{"formula": "In2GaSb3", "sg": "P3m1", "case": "(11-20) surface, 4.5 Å film", "xc": "PBEsol", "electron affinity [eV]": 3.83}
{"formula": "orthorhombic CuTaS₃", "sg": "No. 62", "case": "(001) facet, 11.7 Å film", "xc": "PBEsol", "electron affinity [eV]": 5.18}
{"formula": "Cd₂MgZnCl₈", "case": "two-dimensional structure", "xc": "revPBE+D3", "electron affinity [eV]": 3.66}
{"formula": "tetragonal Sr₂ZrTiO₆", "sg": "No. 87", "case": "(100) facet, 8.4 Å film", "xc": "PBEsol", "electron affinity [eV]": 3.11}
{"formula": "monoclinic HfSnS₃Se", "sg": "No. 8", "case": "two-dimensional structure, 1 layer", "xc": "PBE+D3(BJ)", "remark": "doubtful", "electron affinity [eV]": 6.23}
{"formula": "tetragonal MgSb₂O₆", "sg": "No. 136", "case": "(100) facet, 4.7 Å film", "xc": "r2SCAN", "electron affinity [eV]": 6.16}
{"formula": "Sn2ScBiSb2Te8", "case": "sheet", "xc": "PBE", "remark": "doubtful", "electron affinity [eV]": 4.38}
{"formula": "LaZnSbO", "sg": "P4/nmm", "case": "(100) surface, 4.2 Å film", "xc": "PBEsol", "electron affinity [eV]": 3.04}
{"formula": "orthorhombic KAlTi₂O₆", "sg": "No. 38", "case": "(110) facet, 4.3 Å film", "xc": "HSE06", "electron affinity [eV]": 2.53}
{"formula": "rhombohedral LaAlH₆", "sg": "No. 166", "case": "(11-20) facet, 16.1 Å film", "xc": "r2SCAN", "electron affinity [eV]": 2.96}
{"formula": "rhombohedral Sb₂SeTe₂", "sg": "No. 160", "case": "two-dimensional structure, 1 layer", "xc": "r²SCAN+D4", "remark": "doubtful", "electron affinity [eV]": 4.57}
{"formula": "hexagonal Cs₆O₂ICl", "sg": "No. 187", "case": "(11-20) facet, 16.2 Å film", "xc": "PBE", "electron affinity [eV]": 1.13}
{"formula": "rhombohedral Li₂TaNbO₆", "sg": "No. 148", "case": "(11-20) facet, 7.8 Å film", "xc": "WC", "remark": "doubtful: the cell's symmetry or starting geometry may have kept it from a lower structure", "electron affinity [eV]": 4.28}
{"formula": "γ-LiBO₂", "case": "(110) facet, 4.5 Å film", "xc": "PBE", "electron affinity [eV]": 1.10}
{"formula": "BN", "case": "two-dimensional structure", "xc": "r2SCAN", "electron affinity [eV]": 0.81}
{"formula": "Janus PtSSe", "sg": "No. 156", "case": "two-dimensional structure, 2 layers", "xc": "PBE+D3(BJ)", "remark": "doubtful", "electron affinity [eV]": 5.32}